{"compound": "scheelite-type RbTcO4", "system": "(001) slab, slab thickness = 6.5 Å", "method": "MS2", "conduction band minimum below the vacuum level [eV]": 3.73}
{"compound": "half-Heusler ZrCoBi", "system": "(110) slab, slab thickness = 8.8 Å", "method": "SCAN", "conduction band minimum below the vacuum level [eV]": 3.85}
{"compound": "SiO2", "space_group": "No. 82", "system": "(110) slab, slab thickness = 18.8 Å", "method": "HSE06@PBE", "conduction band minimum below the vacuum level [eV]": 3.82, "lab value": "SiO2 (phase not stated): electron affinity = 0.9 eV"}
{"compound": "Rb2LiFeF6", "space_group": "P-3m1", "system": "(11-20) surface, 9.1 Å film", "method": "GGA-PBEsol", "conduction band minimum below the vacuum level [eV]": 5.02}
{"compound": "GeSb2SeTe3", "space_group": "No. 160", "system": "two-dimensional structure, 1L nanosheet", "method": "r2SCAN+rVV10", "remark": "doubtful", "conduction band minimum below the vacuum level [eV]": 4.09}
{"compound": "Li4AuCuSb2", "space_group": "No. 160", "system": "(11-20) slab, slab thickness = 9.0 Å", "method": "LDA", "conduction band minimum below the vacuum level [eV]": 3.29}
{"compound": "TlGaTe2", "space_group": "I4/mcm", "system": "(101) surface, 7.9 Å film", "method": "HSE06@PBE", "conduction band minimum below the vacuum level [eV]": 3.69}
{"compound": "BN", "space_group": "F-43m", "system": "(110) surface, 6.4 Å film", "method": "WC", "conduction band minimum below the vacuum level [eV]": 4.53, "lab value": "BN (cubic, F-43m): electron affinity = -0.3 eV"}
{"compound": "WMoS4", "space_group": "Pmmn", "system": "sheet, 3 layers", "method": "LDA", "conduction band minimum below the vacuum level [eV]": 4.26}
{"compound": "HfPtS4", "space_group": "No. 10", "system": "two-dimensional structure, 2-layer stack", "method": "r2SCAN+rVV10", "remark": "doubtful: the cells may differ in a second way, such as a distortion that only some of them made, so their differences needn't come from the stated change", "conduction band minimum below the vacuum level [eV]": 5.26}
{"compound": "AlPS4", "space_group": "No. 82", "system": "(100) slab, slab thickness = 11.1 Å", "method": "GGA-PBEsol", "conduction band minimum below the vacuum level [eV]": 4.57}
{"compound": "litharge (PbO)", "system": "two-dimensional structure, 3-layer stack", "method": "WC", "conduction band minimum below the vacuum level [eV]": 2.37}
{"compound": "LiF", "system": "(110) slab, slab thickness = 15.6 Å", "method": "r²SCAN", "conduction band minimum below the vacuum level [eV]": 0.61, "lab value": "LiF (Fm-3m): electron affinity = 1 eV (nanostructure, 15 nm nanocrystalline film on Si(001), not epitaxial, (e)"}
{"compound": "θ-Al2O3", "system": "(100) slab, slab thickness = 5.8 Å", "method": "HSE06@PBE", "conduction band minimum below the vacuum level [eV]": 2.16, "lab value": "Al2O3 (amorphous): electron affinity = 3 eV"}
{"compound": "Cd2SSe", "space_group": "No. 160", "system": "(11-20) slab, slab thickness = 6.3 Å", "method": "GGA-PBEsol", "conduction band minimum below the vacuum level [eV]": 4.14}
{"compound": "SnBiSbTe4", "space_group": "R3m", "system": "sheet, 2 layers", "method": "LDA", "conduction band minimum below the vacuum level [eV]": 4.61}
{"compound": "GaAlNP", "space_group": "No. 160", "system": "(11-20) slab, slab thickness = 5.3 Å", "method": "WC", "conduction band minimum below the vacuum level [eV]": 4.68}
{"compound": "GeC", "system": "V_C[0] center in a sheet, 32-atom supercell", "method": "HSE06+D3(BJ)", "remark": "doubtful", "conduction band minimum below the vacuum level [eV]": 3.95}
{"compound": "B1 ScN", "system": "(110) slab, slab thickness = 9.5 Å", "method": "GGA-PBEsol", "conduction band minimum below the vacuum level [eV]": 3.04}
{"compound": "WSeTe", "system": "neutral Se vacancy in a sheet, 36-atom cell", "method": "GGA-PBEsol", "remark": "doubtful", "conduction band minimum below the vacuum level [eV]": 4.19}
{"compound": "HgGeBrCl5", "system": "sheet", "method": "GGA-PBEsol", "remark": "doubtful", "conduction band minimum below the vacuum level [eV]": 4.95}
{"compound": "Hf2ZrS3Se3", "space_group": "Cm", "system": "sheet, 2 layers", "method": "PBE+D3(BJ)", "conduction band minimum below the vacuum level [eV]": 5.17}
{"compound": "CdHg4ZnSe6", "space_group": "No. 8", "system": "(010) slab, slab thickness = 12.8 Å", "method": "GGA-PBEsol", "conduction band minimum below the vacuum level [eV]": 4.91}
{"compound": "rhombohedral Bi2Te3", "space_group": "No. 166", "system": "two-dimensional structure, 1L nanosheet", "method": "rev-vdW-DF2", "conduction band minimum below the vacuum level [eV]": 4.61, "lab value": "Bi2Te3 (R-3m): electron affinity = 5.2 eV"}
{"compound": "MgCdSe2", "space_group": "I-42d", "system": "(110) surface, 8.5 Å film", "method": "GGA-PBEsol", "conduction band minimum below the vacuum level [eV]": 4.03}
{"compound": "M-YTaO4", "space_group": "C2/c", "system": "(010) surface, 11.1 Å film", "method": "GGA-PBEsol", "conduction band minimum below the vacuum level [eV]": 3.38}
{"compound": "InB3P2Sb2", "space_group": "R3m", "system": "(11-20) surface, 9.3 Å film", "method": "optB86b-vdW", "conduction band minimum below the vacuum level [eV]": 4.51}
{"compound": "PbSnO2", "space_group": "No. 74", "system": "two-dimensional structure, 2-layer stack", "method": "rev-vdW-DF2", "conduction band minimum below the vacuum level [eV]": 3.00}
{"compound": "SnSe2", "system": "two-dimensional structure", "method": "GGA-PBEsol", "conduction band minimum below the vacuum level [eV]": 5.37}
{"compound": "zinc-blende CdO", "system": "(110) slab, slab thickness = 5.5 Å", "method": "GGA-PBE", "conduction band minimum below the vacuum level [eV]": 4.75}
{"compound": "NaCuCl2", "space_group": "P3m1", "system": "(11-20) surface, 4.1 Å film", "method": "HSE06", "conduction band minimum below the vacuum level [eV]": 2.06}
{"compound": "ilmenite NaNbO3", "system": "(10-11) slab, slab thickness = 4.5 Å", "method": "GGA-PBE", "conduction band minimum below the vacuum level [eV]": 2.57}